Ru$_{2}$Ca$_{4}$O$_{9}$ (No. 14), (1 0 0) facet, top layer half a layer of Ca, then O and Ca by r2SCAN -> E$_{surf}$ 1.34 J m⁻²